Compound	Symmetry	Theory	Atomic volume [Å³ per atom]
zinc blende Si0.5Ge0.5	F-43m	DFT-PBE	22
CaSnF6	R-3	revPBE	18